First-principles data

HSE06 gives O-deficient site (V_O) with added N close to the a-Al2O3/a-InGa3Zn2O8 interface (distance from interface 1 into the amorphous Al2O3: 5.2 Å) (remark: one site in one model; a lower structure may be missing; the defect moves or rebonds away from this site; includes a wider rearrangement of the stack; not checked against measurements) a binding energy Eb referenced to an isolated N atom, positive for a bound state, for the Fermi level at the valence band maximum of amorphous InGa3Zn2O8 of 7.38 eV and an energy required to remove the N atom to a free atom, with the Fermi level at midgap of amorphous InGa3Zn2O8 of 3.09 eV.